We ran r²SCAN on a neutral Rb-site vacancy in ReRb₂FCl₅ in I4mm (36-atom supercell) and found that its total magnetization of the cell is 11 μB and its highest spin magnetic moment among all atomic sites is 1.485 μB.
We ran GGA-PBEsol on V4O9Br in Cm (close pair) and found that its total magnetization of the cell is 2 μB and its highest spin magnetic moment among all atomic sites is 0.358 μB.
When a substitutional Mg impurity at the Si site (next to 4 Si) in GeSi₂ in P6₃/mmc (1/24 substitution) is calculated with GGA-PBEsol (remark: doubtful), the total magnetization of the cell is 0.498 μB and the highest spin magnetic moment among all atomic sites is 0.042 μB.
When Ir substituting for Cu in stannite Cu2HgSiTe4 in I-42m (1 in 8) is calculated with HSE (remark: doubtful), the total magnetization of the cell is 0.251 μB and the highest spin magnetic moment among all atomic sites is 0.169 μB.
When a neutral Ti antisite on the Ru site (site 2 of 3) in Ru₃Ti₂Sb₂ in R3m (28-atom supercell) is calculated with LDA (remark: doubtful: the moment doesn't fit the electron count, so bands are partly filled on this k-mesh), the total magnetization of the cell is 1.852 μB and the highest spin magnetic moment among all atomic sites is 0.709 μB.
When a substitutional Bi impurity at the Se site in Ag₂BeGeSe₄ in I-4 (1/16 substitution) is calculated with PBEsol+D3(BJ), the total magnetization of the cell is 0.960 μB and the highest spin magnetic moment among all atomic sites is 0.186 μB.
We ran GGA-PBEsol on a substitutional Pt impurity at the Rh site (site 2 of 2) in Co₇Rh₂Ru₃ in P3m1 (25% Pt-doped) (remark: doubtful: differences from other cells or methods may come from unequal k-meshes, smearings or other settings) and found that its total magnetization of the cell is 21.37 μB.
We ran r²SCAN on a substitutional Mn impurity at the Sn site in stannite-type copper cadmium tin selenide (1/4 substitution) (remark: doubtful: the moment doesn't fit the electron count, so bands are partly filled on this k-mesh) and found that its total magnetization of the cell is 3.147 μB and its highest spin magnetic moment among all atomic sites is 4.101 μB.